Calculated properties

Cu2NiF8 (space group C2); r2SCAN+U; volume 12.6 Å³ per atom
LaCr2Th2N6 (space group I4/mmm), (103) surface; DFT-PBEsol; work function 3.19 eV
CrScLiAs2 (space group #62); r2SCAN+rVV10; density 4.63 g/cm³; cohesive energy 3.94 eV/atom
NaSbO3 (space group Pm-3m); DFT (r2SCAN); density 5.40 g/cm³; energy above competing phases 129 meV/atom; cohesive energy 4.09 eV/atom; vs observed: NaSbO3 (R-3): density 4.8 g/cm³ (powder, commercial grade, about 95% pure)